Computed values

[transition-state theory on HSE06-D3(BJ) on r2SCAN+rVV10 geometries] one H2O molecule on free-standing graphene with a divacancy whose 4 rim atoms are replaced by O (remark: not checked against measurements; rough, by a factor of ten or more; no tunnelling): log10(k/s⁻¹) for crossing the permeation barrier, per pore, from the gas at 1 bar and 25 °C = -69.3, log10(k/s⁻¹) for crossing the permeation barrier, per pore, from the gas at 1 bar and 400 °C = -27.9